crystal, symmetry, system, theory, remark, result
WOF4 adsorbed on the clean Cu(111) surface, -, "non-dissociative adsorption, θ = 1.14 nm⁻²", r²SCAN+rVV10, -, net Bader charge on the adsorbate -0.21 e; work function change on adsorption 0.22 eV
β-silicon nitride, -, "P–O complex (P(Si)–O(N)), charge -1, spin 1/2, on the N site with 3 Si at a mean 1.73 Å, about C1 symmetry, nucleus: Si with 4 N at 1.73 to 1.75 Å, 2.88 Å from the atom with the most spin", DFT-HSE06, this charge is never the stable one; the isotropic part lacks core polarization, isotropic ²⁹Si hyperfine coupling a -29.2 MHz; axial ²⁹Si hyperfine coupling b (A∥ = a + 2b) -2.09 MHz
amorphous InGaZnO4, -, "Zn atom (bonded to 4 O; 3.07 Å from the defect) at an O vacancy holding two H (charge 0; as two H on metals; the missing O was bonded to 2 Ga and 1 Zn; nearest metals Ga at 1.7 Å, Ga at 1.9 Å, Zn at 2.0 Å, Zn at 3.8 Å and In at 3.9 Å)", DFT-r2SCAN, not checked against measurements; a learned potential made the glass; with the core hole its sign may differ, initial-state Zn 1s binding-energy shift (relative to its element's mean in the defect-free film) 0.22 eV; initial-state Zn 1s binding-energy shift (relative to the same atom without the defect) 0.07 eV
the aqueous cleavage of the Si-O bond of Si(OH)3-OH by two HF, -, "3 further explicit waters, etchant at 1 mol/L, its parts already together, associative path", DLPNO-CCSD(T)/CBS//B3LYP-D4 plus ωB97M-V/SMD solvation, this method missed its lab check; the change with temperature is unreliable, "log10 of the Eyring rate per bond in s⁻¹ (80 °C, 1 mol/L of preassociated etchant) 1.6"
decomposition of adsorbed Al(CH3)2Br to adsorbed Al(CH3)Br and adsorbed CH3 on the W(110) surface, -, -, harmonic transition-state theory on optB88-vdW//rev-vdW-DF2, "the same calculation in rev-vdW-DF2 missed its lab check on barriers; a bond is so stretched that an adsorbate may be little more than its pieces; no saddle, as the path falls straight to the products; a reactant or product has no intact minimum", "log10 of the backward rate constant in s⁻¹ (300 °C, per site at unit coverages) 8.5"
reaction TaCl* → Ta* + Cl* on N-terminated ε-TaN(10-11), -, -, harmonic transition-state theory on rev-vdW-DF2, this method missed its lab check on barriers, "log10 of the forward rate constant in s⁻¹ (200 °C) 4.4; log10 of the forward rate constant in s⁻¹ (300 °C) 5.8; log10 of the forward rate constant in s⁻¹ (400 °C) 6.8; log10 of the backward rate constant in s⁻¹ (300 °C, per site at unit coverages) 10.5"
"polar orthorhombic (Pca21) Hf0.5Zr0.5O2 with Gd on 12.5% of the cation sites, Ce on 6.25% of the cation sites and compensating vacancies on 3.12% of the O sites", -, "stress-free, one quasi-random Hf13Zr13Gd4Ce2O62 cell, lowest unconstrained path found for polarization reversal in 32 formula units", DFT-r2SCAN, not checked against measurements; the polar phase is strongly distorted; a more distorted form of the stress-free polar phase is lower, switching barrier 70.9 meV per formula unit
antipolar orthorhombic (Pbca) Hf0.5Zr0.5O2 with Ti on 6.25% of the cation sites, -, "clamped to the polar phase's (111) plane at +3% biaxial strain, in its own lowest orientation, one quasi-random Hf15Zr15Ti2O64 cell", DFT (LDA), not checked against measurements, energy relative to the polar Pca21 film 10.0 meV per formula unit
F-loss channel forming CF3CF⁻ in DEA to gaseous C2F5, -, parent molecule: pentafluoroethyl radical, CCSD(T)//ωB97X-D3(BJ), not checked against measurements, thermochemical threshold energy at 0 K 2.91 eV
the reaction N2* → 2 N* on Si-terminated C54-TiSi2(111), -, -, optB88-vdW//rev-vdW-DF2, not checked against measurements, reaction energy (each species adsorbed separately) -2.17 eV
non-crystalline Al2O3 with 7.2 F atoms per square nanometre, -, "reaction Al(OCH3)* + F* + CH3OH(g) → Al(OCH3)2* + HF(g) at a top Al atom (originally bonded to 2 O and 2 F), 1.11 nm² surface cell", r²SCAN+rVV10, "not checked against measurements; one patch of a glass that a learned potential made; the surface is metastable, as it has a lower form", reaction energy of the ligand's uptake 0.57 eV
free pair of neutral manganese and nickel atoms, -, lowest electronic state identified, scalar-relativistic r²SCAN, -, highest occupied orbital energy (2 Å apart) -3.25 eV
RhBe, Pm-3m, -, r²SCAN + spin-orbit coupling, not checked against measurements, electron-phonon coupling constant λ 0.401; transport electron-phonon coupling constant λ_tr 0.547; logarithmic average phonon energy ω_log 22.4 meV
surface reaction SiH2N(C(CH3)(NCH3))(CH3)(ads) → Me-amd(ads) + SiH2(ads) on Ir(111), -, "Me-amd: N,N'-dimethylacetamidinate", optB88-vdW//rev-vdW-DF2, the same calculation in rev-vdW-DF2 missed its lab check, activation barrier from the adsorbed reactant 0.96 eV
LaMgAg, #189, r2SCAN-optimized geometry, DFT-PBEsol, -, mean Fermi velocity 3.16 ×10⁵ m/s
"hydrogenated amorphous silicon carbonitride (a-SiCN:H, 39 at.% H, Si36N22C28H54 cell)", -, "reaction Si-N + HF → Si-F + H-N of one molecule with one Si-N bond, at one 1.73 Å bond picked as typical, with the attacked Si bonded to 1 H and 3 N, and the leaving N to 3 Si at angles of 100° and 131° to the bond, at the transition state", r²SCAN+rVV10, the glass is a bond-switching model; the attacked bond doesn't fully break; a higher saddle may lie on the way, Bader charge of the attacked Si 3.02 e; Bader charge of the leaving N -2.12 e; Bader charge of the molecule's F -0.82 e; Bader charge of the transferred H 0.54 e